Computed values

PBEsol run on YTlSSe [P63mc], (11-20) surface, 6.0 Å film finished: ionization potential (IP) = 4.3 eV
PBEsol+D3 run on trigonal Ga3InN2As2 [P3m1], Vac_In^{0} center, 32-atom cell, chemical potentials of the pure elements (remark: doubtful: it includes the strain energy of another functional's geometry) finished: E_f = -1.2 eV
PBEsol run on tetragonal Ga3Re (100) surface [P42/mnm], 12.9 Å thin film finished: surface formation energy = 1.9 J m-2
PBEsol run on cubic CoV [Pm-3m] finished: V/N = 12 Å^3/atom
r2SCAN run on tetragonal AlPd6Mn [P4/mmm], Vac_Pd^{0} center (next to 4 Mn and 8 Pd), supercell size: 32 atoms finished: mean outward relaxation of the nearest neighbours around the defect = -0.033 Å, maximum host-atom displacement = 0.043 Å
r2SCAN run on trigonal ordered Sc0.25Al0.75N [P3m1], Hg_Al center (site 4 of 6), 1/18 substitution finished: total spin magnetic moment of the cell = 1 μ_B, max. atomic spin moment ms = 0.208 μ_B
SCAN run on monoclinic CdPb5S6 (100) surface [C2/m], 10.1 Å thin film finished: EA = 4.4 eV
HSE06 run on KTlI2 [R-3m], (11-20) surface, 7.4 Å film finished: ionization potential (IP) = 5.5 eV
DSH run on hexagonal GaYO3 [P63cm] finished: calculated energy band gap = 5.9 eV
PBEsol run on monoclinic PdAg2F4 [P21/c] finished: lowest zone-center optical phonon frequency (negative if imaginary) = 54.91 cm-1
HSEsol+SOC run on monoclinic Sc2Sb2Se3Te3 [Cm], ultrathin sheet, 2 ML (remark: doubtful: the gap is so narrow that the bands may be crossed or inverted) finished: calculated energy band gap = 0.0 eV
r2SCAN run on hexagonal Ti3Zr3GeSi2 (10-10) surface [P-62m], 6.1 Å thin film finished: surface formation energy = 2.5 J m-2
PET-OMAD-S (machine-learned potential) run on tetragonal CuAg2Au5 [I4/mmm] finished: elastic stiffness constant C44 = 39.65 GPa, Poisson's ratio (Voigt–Reuss–Hill average) = 0.395, longitudinal sound speed in the polycrystalline material = 3.406 km s⁻¹, transverse sound velocity vt of the polycrystalline aggregate = 1.422 km s⁻¹, Debye temperature from elastic constants = 189.2 K
BLYP run on perovskite strontium stannate [Pnma], K_Sr center, 1/8 substitution (remark: doubtful: it includes the strain energy of another functional's geometry) finished: substitutional energy = 4.9 eV
EAM (force field) run on Co3NiCu10 [C2] finished: transverse sound velocity vt of the polycrystalline aggregate = 2.550 km s⁻¹, Debye temperature from elastic constants = 374.8 K
r²SCAN+SOC run on Zr2Ta2AlC3 [P3m1], neutral Ta-on-Zr antisite (site 2 of 4), 48-atom cell finished: electronic density of states near the Fermi level (within about 0.4 eV) = 0.297 states/eV per atom